Computed values

At the PBEsol+DMFT level, ZrTaTi2V2Ru2 (space group No. 115) shows a largest lasting magnetic moment of any d shell in the paramagnetic regime of 1.573 Bohr magnetons, a highest instantaneous on-site magnetic moment of the d electrons of 2.358 Bohr magnetons and a quasiparticle mass enhancement factor m*/m_b of 2.406.

According to PBEsol+DMFT, Cs2PdO2 (space group No. 71) has a largest lasting magnetic moment of any d shell in the paramagnetic regime of 0.000 Bohr magnetons and a highest instantaneous on-site magnetic moment of the d electrons of 0.845 Bohr magnetons.

According to PBEsol+DMFT, Co2O (space group No. 162) has a largest lasting magnetic moment of any d shell in the paramagnetic regime of 1.843 Bohr magnetons, a highest instantaneous on-site magnetic moment of the d electrons of 2.090 Bohr magnetons and a quasiparticle mass enhancement factor m*/m_b of 6.032.

According to PBEsol+DMFT, MnPtCoAl (space group F-43m) has a largest lasting magnetic moment of any d shell in the paramagnetic regime of 3.686 Bohr magnetons and a highest instantaneous on-site magnetic moment of the d electrons of 3.820 Bohr magnetons.

At the PBEsol+DMFT level, Fe2Co3Ga (space group No. 164) shows a largest lasting magnetic moment of any d shell in the paramagnetic regime of 2.511 Bohr magnetons and a highest instantaneous on-site magnetic moment of the d electrons of 2.735 Bohr magnetons.

At the PBEsol+DMFT level, BaTiRuO6 (space group No. 162) (at 1.5 GPa) shows a largest lasting magnetic moment of any d shell in the paramagnetic regime of 0.388 Bohr magnetons, a highest instantaneous on-site magnetic moment of the d electrons of 1.722 Bohr magnetons and a quasiparticle mass enhancement factor m*/m_b of 1.104.

At the PBEsol+DMFT level, MnAl2TiO6 (space group No. 146) (ε_biax = +1% in the (0001) plane, all other strains zero) (remark: not the ground state) shows a largest lasting magnetic moment of any d shell in the paramagnetic regime of 4.828 Bohr magnetons and a highest instantaneous on-site magnetic moment of the d electrons of 4.846 Bohr magnetons.

At the PBEsol+DMFT level, Nb4GaC2P (space group No. 187) shows a largest lasting magnetic moment of any d shell in the paramagnetic regime of 0.055 Bohr magnetons, a highest instantaneous on-site magnetic moment of the d electrons of 1.693 Bohr magnetons and a quasiparticle mass enhancement factor m*/m_b of 1.068.

According to PBEsol+DMFT, Pd2Pt2Ni3 (space group Cmmm) (on the lattice of Co2Pt2Ni3) has a largest lasting magnetic moment of any d shell in the paramagnetic regime of 0.397 Bohr magnetons, a highest instantaneous on-site magnetic moment of the d electrons of 1.063 Bohr magnetons and a quasiparticle mass enhancement factor m*/m_b of 1.760.

According to PBEsol+DMFT, MgZnPbCrO6 (space group R3) has a largest lasting magnetic moment of any d shell in the paramagnetic regime of 0.121 Bohr magnetons and a highest instantaneous on-site magnetic moment of the d electrons of 1.765 Bohr magnetons.

At the PBEsol+DMFT level, MgNi5Sn (space group No. 123) (fixed MgPd5Sn cell) shows a largest lasting magnetic moment of any d shell in the paramagnetic regime of 0.390 Bohr magnetons, a highest instantaneous on-site magnetic moment of the d electrons of 1.017 Bohr magnetons and a quasiparticle mass enhancement factor m*/m_b of 2.390.

According to PBEsol+DMFT, MnAu4Mg3 (space group No. 139) ((001) in-plane biaxial strain of +2.25%) has a largest lasting magnetic moment of any d shell in the paramagnetic regime of 3.684 Bohr magnetons and a highest instantaneous on-site magnetic moment of the d electrons of 3.775 Bohr magnetons.

According to PBEsol+DMFT, FeCo5Ga2 (space group No. 139) has a largest lasting magnetic moment of any d shell in the paramagnetic regime of 2.497 Bohr magnetons and a highest instantaneous on-site magnetic moment of the d electrons of 2.737 Bohr magnetons.

According to PBEsol+DMFT, Ca2RuO4 (space group No. 139) has a largest lasting magnetic moment of any d shell in the paramagnetic regime of 0.718 Bohr magnetons, a highest instantaneous on-site magnetic moment of the d electrons of 1.688 Bohr magnetons and a quasiparticle mass enhancement factor m*/m_b of 1.759.

At the PBEsol+DMFT level, Fe10SnPb (space group No. 12) shows a largest lasting magnetic moment of any d shell in the paramagnetic regime of 2.417 Bohr magnetons and a highest instantaneous on-site magnetic moment of the d electrons of 2.662 Bohr magnetons.

According to PBEsol+DMFT, Sc3FeGa3Ge2 (space group No. 189) has a largest lasting magnetic moment of any d shell in the paramagnetic regime of 0.361 Bohr magnetons, a highest instantaneous on-site magnetic moment of the d electrons of 1.757 Bohr magnetons and a quasiparticle mass enhancement factor m*/m_b of 1.171.

At the PBEsol+DMFT level, BaMoWO6 (space group P312) shows a largest lasting magnetic moment of any d shell in the paramagnetic regime of 1.710 Bohr magnetons and a highest instantaneous on-site magnetic moment of the d electrons of 2.112 Bohr magnetons.

According to PBEsol+DMFT, Ni7Sn (space group No. 187) ((0001) in-plane biaxial strain of -1.2%) has a largest lasting magnetic moment of any d shell in the paramagnetic regime of 0.319 Bohr magnetons, a highest instantaneous on-site magnetic moment of the d electrons of 1.042 Bohr magnetons and a quasiparticle mass enhancement factor m*/m_b of 2.052.

According to PBEsol+DMFT, MnI2 (space group No. 12) (fixed MnAt2 cell) has a largest lasting magnetic moment of any d shell in the paramagnetic regime of 4.882 Bohr magnetons and a highest instantaneous on-site magnetic moment of the d electrons of 4.894 Bohr magnetons.

At the PBEsol+DMFT level, Zr4CoSe8 (space group C2/m) shows a largest lasting magnetic moment of any d shell in the paramagnetic regime of 1.785 Bohr magnetons and a highest instantaneous on-site magnetic moment of the d electrons of 1.921 Bohr magnetons.

According to PBEsol+DMFT, Nb12MoW3 (space group No. 139) ((001) in-plane biaxial strain of -0.5%) has a largest lasting magnetic moment of any d shell in the paramagnetic regime of 0.144 Bohr magnetons, a highest instantaneous on-site magnetic moment of the d electrons of 1.764 Bohr magnetons and a quasiparticle mass enhancement factor m*/m_b of 1.089.

According to PBEsol+DMFT, Cr4Al11 (space group No. 2) (+3.6% [100] uniaxial strain) has a largest lasting magnetic moment of any d shell in the paramagnetic regime of 1.723 Bohr magnetons and a highest instantaneous on-site magnetic moment of the d electrons of 2.568 Bohr magnetons.

At the PBEsol+DMFT level, Mo2Co5Rh (space group No. 38) ((010) in-plane biaxial strain of +2%) shows a largest lasting magnetic moment of any d shell in the paramagnetic regime of 0.317 Bohr magnetons, a highest instantaneous on-site magnetic moment of the d electrons of 1.782 Bohr magnetons and a quasiparticle mass enhancement factor m*/m_b of 1.571.

At the PBEsol+DMFT level, TiMnPdCd (space group No. 47) (ε_biax = +1.5% in the (010) plane, all other strains zero) shows a largest lasting magnetic moment of any d shell in the paramagnetic regime of 2.196 Bohr magnetons and a highest instantaneous on-site magnetic moment of the d electrons of 2.838 Bohr magnetons.